Computed values

1. rutile TiO2 (space group P42/mnm), vanadium (V, which isn't a vacancy) on Ti's site, charge -1, spin 1, about D2h symmetry, nucleus: Ti with 6 O at 1.89 to 2.00 Å, 2.92 Å from the atom with the most spin, mean of 2 alike: PBEsol on HSE06 geometries (remark: not checked against measurements) quadrupole coupling eQVzz/h of ⁴⁷Ti 18.4 MHz
2. tetragonal SrTiO3, Ti-site Os (Os_Ti), charge -1, spin 1/2, about C4h symmetry, nucleus: Ti with 6 O at 1.90 to 1.99 Å, 3.89 Å from the atom with the most spin, mean of 4 alike: DD-PBE0 on HSE06 geometries (remark: not checked against measurements; some of the distortion may be the host's own) quadrupole coupling eQVzz/h of ⁴⁷Ti 4.74 MHz
3. wurtzite AlN (space group P63mc), Ca on Al's site next to Ti on Al's site, charge -1, spin 1/2, about Cs symmetry, nucleus: Ti with 4 N at 1.90 to 2.05 Å, part of the defect and with the most spin: DD-PBE0 on HSE06 geometries (remark: not checked against measurements) quadrupole coupling eQVzz/h of ⁴⁷Ti 27.4 MHz
4. MgO (space group Fm-3m), N on O's site next to Ti on Mg's site, charge +2, spin 1/2, about C2v symmetry, nucleus: Ti with 5 O at 1.98 to 2.01 Å and 1 N at 2.00 Å, part of the defect, 2.0 Å from the atom with the most spin: PBEsol on HSE06 geometries (remark: not checked against measurements) quadrupole coupling eQVzz/h of ⁴⁷Ti -15.4 MHz
5. A-La2O3, La-site Ti (Ti_La), charge +2, spin 1/2, about Cs symmetry, nucleus: Ti with 4 O at 1.82 to 1.84 Å, part of the defect, 3.32 Å from the atom with the most spin: PBEsol on HSE06 geometries (remark: not checked against measurements) quadrupole coupling eQVzz/h of ⁴⁷Ti 52.9 MHz
6. hafnon (HfSiO4), Hf-site Ti (Ti_Hf), charge -2, spin 1, about Cs symmetry, nucleus: Ti with 8 O at 2.12 to 2.71 Å, part of the defect and with the most spin: HSE (remark: not checked against measurements) quadrupole coupling eQVzz/h of ⁴⁷Ti -42.1 MHz, field-gradient asymmetry η 0.86
7. monoclinic ZrO2 (space group P21/c), Ti on Zr's site next to a vacancy of O, charge -1, spin 1/2, on the O site with 3 Zr at a mean 2.09 Å, about C1 symmetry, nucleus: Ti with 6 O at 2.04 to 2.40 Å, part of the defect and with the most spin: HSE (remark: not checked against measurements) quadrupole coupling eQVzz/h of ⁴⁷Ti -29.7 MHz, field-gradient asymmetry η 0.86
8. HfZrO4 (space group Pc), pair made of O-site C and Hf-site Ti (C_O–Ti_Hf), polar orthorhombic phase, Hf and Zr in alternate (001) planes, charge +1, spin 1/2, on the O site with 2 Hf and 1 Zr at a mean 2.11 Å, about C1 symmetry, nucleus: Ti with 6 O at 1.96 to 2.33 Å and 1 C at 2.02 Å, part of the defect, 2.02 Å from the atom with the most spin: HSE (remark: not checked against measurements; this charge is never the stable one) quadrupole coupling eQVzz/h of ⁴⁷Ti -54.6 MHz, field-gradient asymmetry η 0.78